Simulation summary

Within PBEsol ΔSCF on r2SCAN+rVV10 geometries, a surface Ni atom (bonded to 4 Si, and to Mg of the adsorbate; level with the adsorbate-free surface's top heavy atom) beside intact adsorbed MgCp2 on NiSi(010) (clean surface, Pnma indexing, b = shortest axis) (at a coverage of 0.89/nm²) (remark: its lab check passed, but had no case like this; the thin slab distorts; the surface is metastable, as it has a lower form; partly dissociated, with a bond stretched by over 18%; its calibration, in a metal, may not carry over; at best metastable, as a reacted form is lower) is found to have a Ni 2p3/2 BE (vs. E_F, one-point calibration to experiment) of 853.00 eV.